Computed values

crystal & symmetry & case & functional & m$_{e}$* (HSE06 w/o SOC, lightest direction) [m_e] & HSE06 electron effective mass along the heaviest direction without SOC [m_e] & assured HSE06 electron DOS effective mass without spin-orbit coupling [m_e] & HSE06 electron complexity factor without spin-orbit coupling & assured HSE06 conduction-band complexity factor without SOC & minimum vertical separation between the two lowest conduction bands near the CBM (HSE06 without SOC) [eV] \\
\hline
CuTeBr & P4122 & carriers: electrons & HSE06 & 0.48 & 0.50 & 1.52 & 5.5 & 5.5 & 0.00 \\